With r²SCAN, we obtain for the Ba-Cu-Ga compound BaCu₅Ga₇ (Imm2, No. 44) a shortest Cu–Ga bond length of 2.54 Å, a dNN(Ga–Ga) of 2.63 Å and a shortest Ba–Ga bond length of 3.13 Å.
With r2SCAN+rVV10, we obtain for S₃SrTe (Pna2₁, No. 33) an effective mass of electrons of 0.67 mₑ.
Calculations on C₈H₆F₈N₄O₈ (P2₁/c, No. 14) with HSE06 yield a calculated band gap of 5.74 eV.
With r²SCAN, we obtain for Ca₂Pt₄SbSi₃ (P-4m2, No. 115) an unscreened intraband plasma energy of 4.68 eV, a smallest principal value of unscreened ħω_p of 1.90 eV, a lowest plasmon energy of 16.57 eV, a quasi-static Q_LSPR (−ε1/ε2) at 633 nm of 0.74, a solar absorptance of an opaque sample of 36 % and a visible transmittance T_vis at a film thickness of 10 nm of 35 %.